Formula; Case; Theory; Maximum force opposing ejection of the Mo atom [eV/Å]; Outward z-displacement of Mo at max. force [Å]; Angle between the flight direction and the surface normal as the Mo comes clear [deg]; in-plane E_k of the Mo recoil as it escapes the surface [eV]; Slab kinetic energy as the Mo atom clears the surface [eV]; Maximum displacement magnitude among slab atoms when the Mo recoil has just cleared the surface [Å]
initially clean Mo(100) with 10.1 F atoms added per nm²; recoil ejection of Mo from the surface, single MD trajectory, 9.609 eV outward normal recoil of Mo (9 Mo-Mo, 2 Mo-F surface bonds, depth 1.43 Å below the top atom), cell area 0.79 nm², 0 K; r2SCAN molecular dynamics; 6.40; 0.49; 0; 0.00; 0.62; 0.35